crystal & system & method & remark & C_Q (e²qQ/h) of ¹⁷O [MHz] & quadrupolar asymmetry \\
\hline
a-InGaZnO₄ cooled at a rate of 3 × 10¹² K/s & O atom (bonded to 2 In and 2 Zn; 3.64 Å from the defect) at interstitial H (charge -1; as a hydroxyl; nearest metals Zn at 2.3 Å, Zn at 2.5 Å, In at 2.6 Å, In at 2.6 Å and Ga at 3.0 Å) & r²SCAN & such values missed their lab check; a learned potential made the glass; it may ionize in a larger cell; metals trap two of the electrons, and in HSE06 such forms are almost never as stable as charge +1 & 1.69 & 0.51 \\